Relaxed structures from a DFT study of La substituting for Hf at the (011) twin boundary in monoclinic HfO2

They can include metastable forms and reference structures, such as a clean host or a free molecule. Learned potentials proposed many of the starting structures, and made any amorphous part.

A periodic cell (Hf107LaO216, charge -1), relaxed in r2SCAN:
324
Lattice="9.3556 -7.3571 0 5.9847 7.3571 0 -0.0218 0.1695 32.8333" pbc="T T T"
O 9.644 -6.765 0.261
O 5.402 0.593 0.261
O 10.515 0.592 0.26
O 11.067 -1.979 1.149
O 5.952 -1.979 1.15
O 6.824 5.378 1.15
Hf 9.022 -5.028 1.503
O 8.332 -2.92 1.489
O 3.03 0.926 1.461
O 8.144 0.927 1.462
O 13.257 0.926 1.462
Hf 4.779 2.329 1.503
Hf 9.894 2.33 1.503
O 4.09 4.437 1.49
O 9.203 4.438 1.489
Hf 4.327 -0.891 1.69
Hf 9.441 -0.89 1.69
Hf 14.554 -0.89 1.691
O 10.749 -4.446 2.351
O 6.506 2.912 2.351
O 11.62 2.912 2.352
O 9.554 -6.753 2.723
O 5.311 0.604 2.723
O 10.425 0.604 2.723
Hf 6.78 -2.81 2.999
Hf 11.893 -2.81 2.998
Hf 7.651 4.547 2.999
O 2.706 -0.884 3.231
O 7.82 -0.883 3.231
O 12.933 -0.883 3.232
O 7.918 -4.669 3.395
Hf 2.066 1.15 3.384
Hf 7.18 1.151 3.383
Hf 12.293 1.15 3.384
O 3.676 2.688 3.395
O 8.79 2.69 3.394
O 5.004 -1.924 3.502
O 10.118 -1.924 3.5
O 5.876 5.434 3.503
O 10.344 -5.443 4.94
O 6.102 1.915 4.939
O 11.217 1.917 4.94
O 7.411 -2.751 5.021
O 12.526 -2.752 5.019
O 8.282 4.606 5.021
Hf 3.898 -1.257 5.091
Hf 9.013 -1.255 5.088
Hf 14.125 -1.256 5.092
O 3.234 0.78 5.179
O 8.348 0.782 5.176
O 13.462 0.781 5.18
Hf 8.555 -4.616 5.449
Hf 4.312 2.74 5.449
Hf 9.426 2.741 5.449
O 5.64 -0.666 5.991
O 10.756 -0.665 5.987
O 6.51 6.691 5.995
O 4.585 -3.023 6.058
O 9.699 -3.022 6.052
O 5.454 4.333 6.058
Hf 1.662 0.905 6.689
Hf 6.775 0.906 6.687
Hf 11.888 0.905 6.69
O 6.985 -4.511 6.937
O 2.743 2.845 6.936
O 7.855 2.846 6.934
Hf 6.35 -2.466 6.955
Hf 11.464 -2.468 6.953
O 7.916 -0.983 7.049
Hf 7.218 4.889 6.958
O 2.801 -0.986 7.057
O 13.029 -0.985 7.058
O 9.261 -5.558 7.243
O 5.013 1.79 7.243
O 10.126 1.792 7.241
O 5.202 -1.826 8.516
O 10.321 -1.827 8.509
O 6.073 5.523 8.521
O 2.306 0.943 8.703
O 7.418 0.946 8.701
O 12.531 0.944 8.703
Hf 8.115 -4.925 8.822
O 7.482 -2.876 8.833
O 12.591 -2.884 8.833
Hf 3.872 2.428 8.824
Hf 8.982 2.434 8.822
O 8.345 4.475 8.833
Hf 3.443 -0.942 9.086
Hf 8.564 -0.929 9.075
Hf 13.674 -0.94 9.088
O 9.868 -4.36 9.728
O 5.636 2.983 9.71
O 10.746 2.99 9.709
O 8.83 -6.729 9.753
O 4.58 0.628 9.77
O 9.699 0.641 9.757
Hf 5.904 -2.776 10.324
Hf 11.032 -2.775 10.326
Hf 6.78 4.576 10.335
O 1.863 -0.827 10.585
O 6.985 -0.818 10.575
O 12.099 -0.817 10.589
O 7.048 -4.654 10.733
Hf 1.211 1.214 10.688
Hf 6.317 1.219 10.691
Hf 11.435 1.221 10.683
O 2.808 2.705 10.745
O 7.923 2.702 10.748
O 4.115 -1.948 10.823
O 9.275 -1.878 10.814
O 4.99 5.408 10.83
O 9.441 -5.535 12.252
O 5.21 1.883 12.265
O 10.322 1.861 12.272
O 6.526 -2.731 12.355
O 11.656 -2.732 12.37
Hf 3.028 -1.201 12.393
Hf 8.144 -1.217 12.368
Hf 13.264 -1.204 12.404
O 7.41 4.612 12.373
O 2.402 0.826 12.526
O 7.502 0.836 12.539
O 12.609 0.835 12.53
Hf 7.687 -4.6 12.763
Hf 3.42 2.771 12.788
Hf 8.543 2.757 12.793
O 4.884 -0.652 13.062
O 5.759 6.681 13.095
O 8.871 -3.002 13.245
O 9.93 -0.646 13.22
O 4.572 4.399 13.447
O 9.69 4.388 13.426
Hf 0.781 0.846 14.103
Hf 5.893 0.848 14.077
Hf 11.049 0.876 14.108
O 11.224 -4.54 14.267
O 6.15 -4.445 14.283
Hf 5.416 -2.385 14.298
Hf 10.5 -2.408 14.311
O 2.069 -0.983 14.307
O 7.16 -1 14.269
O 12.247 -0.938 14.287
O 7.021 2.88 14.308
Hf 6.301 4.974 14.325
O 8.48 -5.46 14.592
O 4.282 1.93 14.609
O 9.394 1.917 14.643
O 4.841 -0.625 15.525
O 5.716 6.752 15.567
O 9.948 -0.697 15.777
O 8.979 -2.999 15.89
O 11.856 -2.775 15.927
Hf 7.424 -4.609 16.062
O 6.552 -2.699 16.118
Hf 2.963 -1.09 16.116
Hf 7.995 -1.064 16.062
Hf 13.163 -1.072 16.08
O 1.968 0.905 16.142
O 7.067 0.924 16.148
O 12.166 0.955 16.119
Hf 3.194 2.659 16.084
Hf 8.312 2.733 16.1
O 7.507 4.648 16.085
O 4.008 -2.936 16.281
O 4.948 4.46 16.28
O 4.415 1.925 17.536
O 8.637 -5.354 17.552
O 9.43 1.923 17.582
La 10.431 -2.576 17.802
Hf 6.282 4.823 17.834
Hf 5.426 -2.544 17.894
O 1.899 -1.042 17.907
O 7.062 -1.04 17.926
O 12.221 -0.952 17.89
O 11.42 -4.682 17.995
O 6.204 -4.524 17.978
O 7.064 2.85 17.972
Hf 0.88 0.852 18.107
Hf 6 0.864 18.103
Hf 11.073 0.863 18.128
O 4.548 -0.706 18.384
O 5.459 6.645 18.464
O 9.702 -0.545 18.743
O 4.717 4.25 19.038
O 9.76 4.293 18.999
O 8.756 -3.069 19.241
Hf 7.696 -4.702 19.46
Hf 3.519 2.682 19.464
Hf 8.596 2.718 19.452
O 2.379 0.759 19.696
O 7.48 0.836 19.7
O 12.591 0.777 19.708
Hf 3.011 -1.255 19.761
Hf 13.25 -1.262 19.764
Hf 8.108 -1.213 19.841
O 6.401 -2.653 19.878
O 7.435 4.654 19.883
O 9.378 -5.789 19.962
O 11.786 -2.748 19.968
O 5.13 1.531 19.974
O 10.31 1.741 19.988
O 4.249 -1.646 21.323
O 5.16 5.728 21.317
O 9.391 -1.646 21.373
O 7.055 -4.648 21.48
O 2.822 2.641 21.494
O 7.932 2.707 21.492
Hf 1.236 1.224 21.552
Hf 6.354 1.25 21.568
Hf 11.462 1.244 21.567
O 1.893 -0.792 21.684
O 7.018 -0.773 21.692
O 12.132 -0.778 21.689
Hf 5.901 -2.737 21.882
Hf 11.039 -2.743 21.897
Hf 6.793 4.625 21.884
O 9.808 -4.301 22.325
O 5.546 3.067 22.304
O 10.686 3.069 22.374
O 8.934 -6.664 22.668
O 4.702 0.687 22.672
O 9.797 0.7 22.652
Hf 3.469 -0.855 23.128
Hf 8.597 -0.858 23.145
Hf 13.701 -0.855 23.12
Hf 8.15 -4.836 23.421
O 7.483 -2.811 23.366
O 12.601 -2.824 23.362
Hf 3.9 2.506 23.419
Hf 9.017 2.519 23.431
O 8.354 4.544 23.369
O 12.572 1.06 23.549
O 2.341 1.041 23.554
O 7.455 1.055 23.555
O 5.122 -1.926 23.718
O 10.243 -1.938 23.741
O 5.989 5.406 23.717
O 9.382 -5.251 24.99
O 5.143 2.104 24.988
O 10.244 2.084 24.998
O 2.808 -0.9 25.167
O 7.924 -0.898 25.173
O 13.037 -0.897 25.159
Hf 6.359 -2.356 25.254
Hf 11.48 -2.359 25.266
Hf 7.23 5 25.257
O 7.017 -4.385 25.353
O 2.777 2.967 25.352
O 7.89 2.972 25.355
Hf 1.673 1.013 25.564
Hf 6.788 1.014 25.565
Hf 11.905 1.014 25.562
O 5.564 -0.535 26.022
O 10.685 -0.536 26.033
O 6.432 6.822 26.016
O 4.719 -2.911 26.393
O 9.84 -2.911 26.41
O 5.594 4.447 26.403
Hf 8.595 -4.457 26.799
Hf 4.355 2.897 26.798
Hf 9.468 2.897 26.802
O 3.24 0.941 27.028
O 8.354 0.943 27.032
O 13.469 0.942 27.028
Hf 3.913 -1.075 27.118
Hf 9.028 -1.075 27.122
Hf 14.141 -1.074 27.119
O 7.457 -2.536 27.217
O 12.574 -2.535 27.218
O 8.328 4.822 27.218
O 10.208 -5.596 27.395
O 5.967 1.763 27.395
O 11.086 1.769 27.395
O 5.147 -1.368 28.714
O 10.262 -1.364 28.719
O 6.021 5.995 28.714
O 7.954 -4.499 28.811
O 3.711 2.858 28.81
O 8.826 2.858 28.813
Hf 2.155 1.414 28.906
Hf 7.269 1.414 28.907
Hf 12.382 1.414 28.907
O 2.775 -0.639 29.015
O 7.889 -0.64 29.016
O 13.002 -0.639 29.015
Hf 6.781 -2.53 29.217
Hf 11.894 -2.53 29.219
Hf 7.652 4.828 29.218
O 5.57 -4.1 29.59
O 10.683 -4.1 29.587
O 6.44 3.258 29.586
O 0.713 0.876 30.367
O 5.825 0.875 30.365
O 10.939 0.876 30.367
Hf 4.302 -0.711 30.569
Hf 9.416 -0.711 30.572
Hf 14.529 -0.71 30.57
O 8.329 -2.684 30.674
O 3.33 1.187 30.723
O 8.443 1.187 30.724
O 13.557 1.187 30.724
O 4.086 4.673 30.673
O 9.199 4.673 30.673
Hf 9.097 -4.654 30.8
Hf 4.855 2.703 30.799
Hf 9.968 2.704 30.801
O 5.93 -1.776 31.086
O 11.044 -1.777 31.087
O 6.801 5.581 31.086
O 10.473 -4.288 32.339
O 6.231 3.069 32.338
O 11.344 3.069 32.341
O 7.857 -4.513 32.537
O 3.157 -0.795 32.459
O 8.27 -0.795 32.46
O 13.384 -0.795 32.46
Hf 2.141 1.202 32.471
Hf 7.255 1.203 32.472
Hf 12.368 1.202 32.471
O 3.615 2.844 32.537
O 8.728 2.844 32.537
Hf 7.064 -2.592 32.554
Hf 12.179 -2.592 32.554
Hf 7.936 4.766 32.554

A periodic cell (Hf107LaO216, charge -1), relaxed in r2SCAN:
324
Lattice="9.3556 -7.3571 0 5.9847 7.3571 0 -0.0218 0.1695 32.8333" pbc="T T T"
O 9.595 -6.767 0.233
O 5.354 0.589 0.234
O 10.469 0.591 0.235
O 5.908 -1.98 1.12
O 11.02 -1.98 1.12
O 6.779 5.378 1.122
O 2.985 0.925 1.431
O 8.098 0.924 1.431
O 13.212 0.925 1.431
Hf 8.976 -5.028 1.471
O 8.287 -2.92 1.457
Hf 4.735 2.329 1.47
Hf 9.848 2.328 1.472
O 4.044 4.438 1.456
O 9.159 4.437 1.457
Hf 4.283 -0.89 1.66
Hf 9.395 -0.891 1.66
Hf 14.509 -0.891 1.66
O 10.704 -4.447 2.319
O 6.463 2.91 2.319
O 11.576 2.91 2.319
O 9.509 -6.754 2.695
O 5.267 0.604 2.696
O 10.38 0.603 2.697
Hf 6.738 -2.811 2.968
Hf 11.851 -2.811 2.968
Hf 7.609 4.546 2.969
O 2.664 -0.884 3.201
O 7.777 -0.884 3.202
O 12.89 -0.884 3.202
O 7.875 -4.668 3.365
Hf 2.022 1.149 3.353
Hf 7.136 1.15 3.353
Hf 12.249 1.149 3.353
O 3.633 2.69 3.364
O 8.747 2.689 3.365
O 4.962 -1.927 3.472
O 10.075 -1.927 3.473
O 5.832 5.43 3.473
O 10.306 -5.439 4.912
O 6.065 1.919 4.912
O 11.178 1.918 4.912
O 7.373 -2.751 4.991
O 12.486 -2.751 4.991
O 8.245 4.606 4.991
Hf 3.862 -1.254 5.06
Hf 8.974 -1.255 5.061
Hf 14.087 -1.255 5.061
O 3.196 0.781 5.146
O 8.31 0.781 5.147
O 13.423 0.781 5.147
Hf 8.515 -4.618 5.419
Hf 4.274 2.74 5.419
Hf 9.388 2.74 5.419
O 4.545 -3.022 6.033
O 9.656 -3.023 6.035
O 5.607 -0.666 5.957
O 10.718 -0.666 5.958
O 5.416 4.335 6.034
O 6.478 6.691 5.955
Hf 1.626 0.906 6.66
Hf 6.74 0.907 6.661
Hf 11.853 0.907 6.661
O 6.949 -4.51 6.907
Hf 6.315 -2.465 6.924
Hf 11.425 -2.467 6.924
O 2.705 2.844 6.905
O 7.82 2.846 6.906
Hf 7.186 4.891 6.921
O 2.768 -0.98 7.026
O 7.881 -0.98 7.027
O 12.992 -0.981 7.025
O 9.216 -5.573 7.213
O 4.973 1.784 7.212
O 10.089 1.787 7.214
O 5.18 -1.816 8.491
O 10.291 -1.813 8.493
O 6.051 5.547 8.486
O 2.272 0.947 8.677
O 7.391 0.947 8.675
O 12.499 0.949 8.677
Hf 8.082 -4.921 8.794
O 7.449 -2.876 8.798
O 12.553 -2.878 8.793
Hf 3.838 2.435 8.793
Hf 8.955 2.436 8.795
O 8.317 4.479 8.796
Hf 13.639 -0.939 9.05
Hf 3.415 -0.936 9.053
Hf 8.53 -0.933 9.057
O 9.853 -4.368 9.669
O 4.548 0.636 9.747
O 5.616 2.986 9.661
O 10.725 2.995 9.673
O 8.785 -6.724 9.751
O 9.664 0.638 9.753
Hf 5.887 -2.765 10.297
Hf 10.993 -2.772 10.3
Hf 6.747 4.588 10.29
O 1.85 -0.816 10.551
O 6.96 -0.807 10.561
O 12.071 -0.805 10.562
O 7.023 -4.631 10.716
Hf 1.173 1.218 10.658
Hf 6.292 1.227 10.659
Hf 11.408 1.231 10.662
O 2.779 2.718 10.709
O 7.895 2.717 10.712
O 4.096 -1.946 10.794
O 9.2 -1.949 10.796
O 4.937 5.379 10.768
O 9.436 -5.427 12.229
O 5.19 1.902 12.233
O 10.314 1.909 12.24
O 6.524 -2.709 12.342
O 11.626 -2.724 12.338
O 7.405 4.626 12.328
Hf 3.025 -1.173 12.358
Hf 8.142 -1.167 12.371
Hf 13.252 -1.165 12.35
O 2.377 0.859 12.493
O 7.493 0.86 12.506
O 12.612 0.867 12.513
Hf 3.408 2.785 12.745
Hf 8.538 2.781 12.747
Hf 7.658 -4.555 12.755
O 5.806 6.738 12.86
O 4.888 -0.623 13.018
O 10.006 -0.618 13.006
O 8.805 -2.922 13.402
O 4.566 4.426 13.356
O 9.678 4.425 13.398
Hf 0.726 0.847 14.015
Hf 5.876 0.869 14.063
Hf 10.999 0.865 14.07
Hf 5.429 -2.348 14.243
O 6.979 2.877 14.246
Hf 6.295 4.999 14.191
O 11.227 -4.459 14.262
O 6.116 -4.443 14.255
Hf 10.539 -2.347 14.257
O 2.059 -0.95 14.261
O 12.27 -0.959 14.265
O 7.167 -0.942 14.287
O 8.493 -5.386 14.595
O 4.24 1.949 14.587
O 9.366 1.959 14.6
O 5.621 6.721 15.257
O 4.785 -0.621 15.491
O 9.899 -0.608 15.463
Hf 7.368 -4.602 16.044
O 6.56 -2.682 16.042
Hf 3.112 2.728 16.031
Hf 8.223 2.724 16.029
O 7.436 4.657 16.004
O 11.693 -2.702 16.059
Hf 2.91 -1.062 16.095
Hf 8.041 -1.062 16.132
Hf 13.175 -1.073 16.105
O 1.876 0.912 16.113
O 7.015 0.936 16.134
O 12.14 0.972 16.102
O 4.84 4.41 16.191
O 3.936 -2.918 16.276
O 9.068 -2.914 16.266
O 8.505 -5.39 17.541
O 4.23 1.882 17.502
O 9.357 1.957 17.521
Hf 6.219 4.753 17.734
Hf 5.312 -2.548 17.794
Hf 10.462 -2.54 17.823
O 11.893 -0.971 17.794
O 14.656 -0.709 17.816
O 6.111 -4.479 17.897
O 11.207 -4.543 17.892
O 1.786 -1.073 17.888
O 6.848 -1.05 17.884
O 6.988 2.816 17.913
Hf 0.795 0.868 17.994
Hf 10.967 0.89 18.02
Hf 5.864 0.845 18.053
O 9.431 -0.72 18.209
O 4.378 -0.728 18.294
O 4.702 4.14 18.942
O 8.863 -3.094 19.037
O 9.732 4.241 19.051
Hf 7.632 -4.652 19.396
Hf 3.395 2.702 19.384
Hf 8.499 2.677 19.41
O 2.257 0.798 19.601
O 7.369 0.783 19.606
O 12.352 1.012 19.596
Hf 2.914 -1.274 19.721
Hf 8.036 -1.258 19.707
La 13.33 -1.089 19.716
O 11.525 -2.811 19.789
O 6.48 -2.712 19.83
O 7.336 4.653 19.85
O 9.167 -6.031 19.906
O 5.014 1.507 19.924
O 10.024 1.447 19.95
O 9.341 -1.596 21.24
O 4.214 -1.621 21.258
O 6.977 -4.664 21.449
O 2.759 2.663 21.435
O 7.848 2.66 21.439
Hf 1.152 1.222 21.489
Hf 6.258 1.214 21.506
Hf 11.346 1.245 21.516
O 5.115 5.6 21.489
O 1.84 -0.792 21.625
O 6.952 -0.797 21.621
Hf 5.839 -2.749 21.837
Hf 10.973 -2.737 21.802
O 12.012 -0.744 21.766
Hf 6.745 4.575 21.898
O 9.702 -4.304 22.168
O 10.564 3.063 22.244
O 5.5 3.017 22.299
O 8.875 -6.682 22.633
O 4.63 0.669 22.647
O 9.742 0.683 22.683
Hf 3.402 -0.866 23.082
Hf 8.52 -0.876 23.075
Hf 13.645 -0.876 23.143
O 7.405 -2.823 23.306
O 12.511 -2.838 23.326
O 8.315 4.527 23.341
Hf 8.084 -4.844 23.369
Hf 3.829 2.501 23.381
Hf 8.941 2.492 23.402
O 2.26 1.043 23.494
O 7.379 1.038 23.509
O 12.521 1.084 23.537
O 5.049 -1.962 23.667
O 10.125 -2.018 23.665
O 5.943 5.369 23.765
O 9.33 -5.241 24.936
O 5.073 2.103 24.957
O 10.202 2.123 24.954
O 2.751 -0.895 25.127
O 7.854 -0.91 25.116
O 12.962 -0.916 25.147
Hf 6.293 -2.363 25.213
Hf 11.39 -2.373 25.204
O 6.964 -4.377 25.321
O 2.71 2.959 25.318
O 7.828 2.956 25.326
Hf 7.186 4.991 25.258
Hf 1.611 1.01 25.522
Hf 6.718 1.007 25.523
Hf 11.84 1.013 25.523
O 10.595 -0.537 25.942
O 5.495 -0.542 25.972
O 6.374 6.823 26.003
O 4.664 -2.912 26.372
O 9.775 -2.913 26.374
O 5.549 4.438 26.416
Hf 8.534 -4.459 26.759
Hf 4.291 2.896 26.764
Hf 9.412 2.893 26.769
O 3.176 0.938 26.994
O 8.289 0.936 26.988
O 13.406 0.94 26.988
Hf 3.858 -1.073 27.088
Hf 8.966 -1.076 27.077
Hf 14.078 -1.083 27.093
O 7.396 -2.531 27.18
O 12.503 -2.543 27.18
O 8.283 4.82 27.198
O 10.149 -5.593 27.354
O 5.899 1.747 27.362
O 11.015 1.748 27.36
O 5.095 -1.36 28.68
O 10.208 -1.359 28.672
O 5.965 5.999 28.69
O 7.893 -4.5 28.772
O 8.766 2.849 28.778
O 3.651 2.854 28.778
Hf 2.094 1.412 28.869
Hf 7.207 1.409 28.869
Hf 12.325 1.412 28.87
O 2.72 -0.639 28.986
O 7.832 -0.641 28.981
O 12.946 -0.642 28.98
Hf 6.724 -2.531 29.181
Hf 11.835 -2.533 29.18
Hf 7.593 4.827 29.191
O 5.508 -4.101 29.546
O 10.621 -4.101 29.549
O 6.382 3.255 29.553
O 0.655 0.875 30.334
O 5.769 0.874 30.336
O 10.884 0.874 30.333
Hf 4.248 -0.71 30.536
Hf 9.36 -0.711 30.531
Hf 14.475 -0.71 30.538
O 8.273 -2.686 30.636
O 4.029 4.672 30.637
O 9.143 4.671 30.64
O 3.272 1.188 30.691
O 8.387 1.185 30.691
O 13.5 1.188 30.689
Hf 9.042 -4.654 30.766
Hf 4.798 2.703 30.766
Hf 9.913 2.7 30.765
O 5.875 -1.781 31.053
O 10.986 -1.781 31.051
O 6.745 5.578 31.06
O 10.42 -4.291 32.306
O 6.178 3.065 32.309
O 11.293 3.067 32.304
O 3.108 -0.796 32.427
O 8.221 -0.796 32.426
O 13.331 -0.795 32.427
Hf 2.092 1.203 32.441
Hf 7.206 1.202 32.441
Hf 12.319 1.204 32.441
O 7.806 -4.513 32.506
Hf 7.016 -2.59 32.52
Hf 12.127 -2.59 32.519
O 3.563 2.845 32.506
O 8.678 2.843 32.506
Hf 7.888 4.765 32.523
